Crystal & Symmetry & System & Theory & Remark & Result \\
\hline
rhombohedral Al₂InO₆Sc & R3, #146 & point defect Al_Sc⁰, 40-atom cell, from the pure elements & SevenNet-0 (machine-learned potential) & - & formation enthalpy 1.70 eV \\
trigonal MoSSe₃W & P3m1, #156 & point defect V_Mo⁰, 24-atom cell, from the pure elements & PBE+D3(BJ) & - & formation enthalpy 5.84 eV \\
trigonal C₈Si₇Sn & P3m1, #156 & point defect In_Si (site 5 of 7), 14.3% In & HSE & doubtful & net spin magnetisation per cell 0.280 μ_B; highest spin moment of any atom 0.112 μ_B \\
Cd2PbHg3S3Se3 & P31m & - & r²SCAN & doubtful: it includes the strain energy of another functional's geometry & E_f -0.42 eV/atom \\